compound & case & theory & remark & result \\
\hline
Br-substituted rutile TiO$_{2}$(110) (initially bare, 3.5 O/nm² replaced, 2 Br per O) & A = 1.15 nm² per surface cell & r2SCAN+rVV10 & from a provisional projection; sensitive to the slab's thickness & mean ICOHP of the intact back bonds to O before the modification (surface Ti bonded to 1 Br of the added atoms) -4.24 eV; mean ICOHP of the intact back bonds to O after the modification (surface Ti bonded to 1 Br of the added atoms) -4.06 eV \\
initially bare monoclinic HfO2(-111), after replacing 6.9 O per nm² by 2 F each & 1.31 nm² cell & r2SCAN+rVV10 & from a provisional projection & mean ICOHP of the intact back bonds to O before the modification (surface Hf bonded to 2 F of the added atoms) -4.50 eV; mean ICOHP of the intact back bonds to O after the modification (surface Hf bonded to 2 F of the added atoms) -4.54 eV \\